1. B19 TiPt: BLYP lowest zone-center optical phonon frequency (negative if imaginary) 49.04 cm⁻¹
2. LaNiAl3 intermetallic (space group I-4m2): SevenNet-l3i5 (machine-learned potential) lowest zone-center optical phonon frequency (negative if imaginary) 67.57 cm⁻¹
3. Zr3W2 (space group I4/mmm), on the lattice of Ta3W2: HSE lowest zone-center optical phonon frequency (negative if imaginary) 65.64 cm⁻¹
4. epsilon-InSe (space group P-6m2), +2.4% uniaxial strain along [0001], other dimensions held: rVV10 (remark: doubtful: differences from other cells or methods may come from unequal k-meshes, smearings or other settings) lowest zone-center optical phonon frequency (negative if imaginary) 15.04 cm⁻¹
5. TiCu2Pt2 intermetallic (space group I4/mmm): HSE lowest zone-center optical phonon frequency (negative if imaginary) 102.2 cm⁻¹
6. K2CaGeO4 (space group I-4): r2SCAN+D3(BJ) lowest zone-center optical phonon frequency (negative if imaginary) 67.34 cm⁻¹, average ε∞ 2.712, directionally averaged long-wavelength refractive index 1.647, birefringence (ne − no) -0.026
7. barium hafnium antimonide (BaHfSb2) (space group R-3m): r²SCAN lowest zone-center optical phonon frequency (negative if imaginary) 76.17 cm⁻¹
8. francium lithium sulfide (FrLi3S2) (space group P-3m1), -1% (10-10) biaxial strain: r²SCAN lowest zone-center optical phonon frequency (negative if imaginary) -41.98 cm⁻¹, average ε∞ 2.797, directionally averaged long-wavelength refractive index 1.672